Calculated properties

Task: estimate the r²SCAN+D3(BJ) result for Na2CdSnSeS3 in P1 (remark: doubtful: it includes the strain energy of another functional's geometry).
Answer: Na2CdSnS4–Na2CdSnSe4 mixing energy (I-4 endmembers as reference) 0.674 meV/atom